Q: What does transition-state theory on rev-vdW-DF2//r²SCAN+rVV10 (no better than guessing on published processes) give for the initial uptake of (2,4-dimethylpentadienyl)(ethylcyclopentadienyl)ruthenium after the inhibitor ethanol (100 Pa; a layer with a one-molecule gap in each cell wherever it stays) on bare TiN(100) versus amorphous SiO2 with 4.1 OH per nm² (precursor at 10 Pa) (remark: this method missed its lab check on sticking probabilities; first steps on ideal surfaces, not a film's selectivity; one patch of a glass that a learned potential made; the limits are for a further step that takes 1 s or no time; the slab has a lower form; this approach missed its lab check on selectivity; uptake on SiO2 is rough; uptake on TiN(100) is rough)?
A: The lower limit of log10 of the uptake rate on TiN(100) over that on SiO2 (150 °C) is -53.0 and the upper limit of log10 of the uptake rate on TiN(100) over that on SiO2 (150 °C) is -43.6.